First-principles data

- hydroxylated α-cristobalite SiO2(101) (single silanols, 4.9 OH/nm²), C atom (in a molecule with no bond to the surface; bonded to O and 2 C; one of 2 alike) of intact adsorbed hexafluoroacetylacetone (enol), adsorption density 0.61 nm⁻²: r2SCAN ΔSCF on r2SCAN+rVV10 geometries (remark: not checked against measurements) initial-state part of the C 1s shift (relative to C bonded to O and 2 C in gaseous Hhfac, 1.31, 1.36 and 1.52 Å from its heavy neighbours) 0.65 eV
- bare Ru(0001) slab, C atom (in C14H16Ru; bonded to 2 H and 2 C; one of 2 alike) of reacted Ru(EtCp)2 (split into C14H16Ru (on Ru) and 2 × H (on Ru)), adsorption density 0.99 nm⁻²: r2SCAN ΔSCF on r2SCAN+rVV10 geometries (remark: not checked against measurements; other products may be lower) initial-state part of the C 1s shift (relative to C bonded to 2 H and 2 C in gaseous Ru(EtCp)2, after adding the adsorbate-free surface's work function) 1.67 eV
- pristine surface of amorphous InGaZnO4, C atom (in C5HF6O2; bonded to O and 2 C; one of 2 alike) of reacted hexafluoroacetylacetone (enol) (split into C5HF6O2 (on In and Zn) and H (on O)), adsorption density 0.86 nm⁻²: r2SCAN ΔSCF on r2SCAN+rVV10 geometries (remark: not checked against measurements; one small patch, and a learned potential made the glass; other products may be lower) initial-state part of the C 1s shift (relative to C bonded to O and 2 C in gaseous Hhfac, 1.23, 1.43 and 1.54 Å from its heavy neighbours) 0.76 eV
- bare Co(0001), C atom (bonded to 3 H and N; one of 4 alike) of intact adsorbed SiMe2(NMe2)2, coverage 1.19 per nm²: r2SCAN ΔSCF on r2SCAN+rVV10 geometries (remark: not checked against measurements) initial-state part of the C 1s shift (relative to C bonded to 3 H and N in gaseous SiMe2(NMe2)2, after adding the adsorbate-free surface's work function) 2.08 eV
- bare Si0.5Ge0.5(100) slab with surface dimers buckled in a p(2 × 2) pattern, C atom (bonded to 2 C and O) of intact adsorbed hexafluoroacetylacetone (enol), adsorption density 0.82 nm⁻²: r2SCAN ΔSCF on r2SCAN+rVV10 geometries (remark: not checked against measurements; one random arrangement of the alloy) initial-state part of the C 1s shift (relative to C bonded to O and 2 C in gaseous Hhfac, 1.23, 1.43 and 1.54 Å from its heavy neighbours) -0.83 eV
- monoclinic gallia, (C_O–F_O) defect complex, charge -1, on the O site with 4 Ga at 1.87 to 2.07 Å and the O site with 3 Ga at 1.84 to 1.94 Å, atom: C with 4 Ga at 1.89 to 1.94 Å, part of the defect: r2SCAN ΔSCF (remark: such values missed their lab check) initial-state part of the C 1s shift (relative to interstitial C at charge +4) -10.05 eV
- bare RuAl(110), C atom (bonded to 3 H and Si; one of 4 alike) of intact adsorbed SiMe4, coverage 1.00 per nm²: r2SCAN ΔSCF on r2SCAN+rVV10 geometries (remark: not checked against measurements) initial-state part of the C 1s shift (relative to C bonded to 3 H and Si in gaseous SiMe4, after adding the adsorbate-free surface's work function) 0.90 eV
- amorphous HfO2 with 6.7 OH per nm², C atom (in C2F3O2; bonded to 2 O and C) of reacted CF3COOH (split into C2F3O2 (on Hf) and H (on O)), coverage 0.84 per nm²: r2SCAN ΔSCF on r2SCAN+rVV10 geometries (remark: not checked against measurements; one small patch, and a learned potential made the glass; other products may be lower) initial-state part of the C 1s shift (relative to C bonded to 2 O and C in gaseous CF3COOH) -0.99 eV